Simulation summary

According to r2SCAN meta-GGA, orthorhombic TiMoAl6 (Cmmm) has an energy of formation of -0.4 eV per atom. At the r²SCAN+rVV10 level, monoclinic PdGaS3 (P2/c) shows an energy of formation of -0.6 eV per atom. At the r2SCAN meta-GGA level, orthorhombic Ge2MoO6 (Pbcn) shows an energy of formation of -1.9 eV per atom. At the r2SCAN meta-GGA level, GdZn3O4 (P-3m1) shows an energy of formation of -2.0 eV per atom.